{"compound": "Cd2ScPd3", "space_group": "P4/mmm", "method": "PET-OMat-S (machine-learned potential)", "energy of formation [eV per atom]": -0.61}